1. dried amorphous SiO2 substrate with exposed, strained silicon sites and 1.4 × 10¹⁴ free OH groups per cm², C atom (in C4H8O; bonded to 2 H and 2 C; one of 2 alike) of reacted butanal (inserted into a surface Si-O bond), areal coverage of 0.69 per square nanometer: r²SCAN+rVV10 (remark: one small patch, and a learned potential made the glass; the surface is metastable, as it has a lower form; other products may be lower) bond length C-H 1.09 Å, bond length C-C 1.52 Å, height above the adsorbate-free surface's top heavy atom 0.9 Å